Simulation summary

r2SCAN meta-GGA gives HfAl3Si (Cmcm) (spin-unpolarized) a formation energy of -0.25 eV per atom.